Computed values

We ran r2SCAN+rVV10 on RaYAgS3 in C2/m and found that its mean Bader effective charge QB of Ag is 0.37 e, its mean Bader effective charge QB of Ra is 1.50 e, its mean Bader effective charge QB of Y is 2.04 e and its mean Bader effective charge QB of S is -1.31 e.